First-principles data

Within DFT-PBE, a sheet of 2H-WSSe (P63mc) (1 layer) (remark: doubtful) is found to have an ionization energy of 5.80 eV.
Within DFT-HSE06, a sheet of Sn₃HfSe₂S₆ is found to have an ionization energy of 7.12 eV.
Within DFT (LDA), the (110) surface of ScAlN2 (P4/mmm) (8.6 Å film) is found to have an ionization energy of 3.94 eV.
SiGe(001) surface (C2/m) (H-terminated 13.4 Å slab) was studied in AM05, where its ionization energy equals 4.55 eV.